Crystal  Symmetry  System  Theory  Computed band gap [eV]
Ba2Si  Pnma, #62  (010) slab, 10.5-Å-thick slab  GW (G₀W₀@r²SCAN)  0.46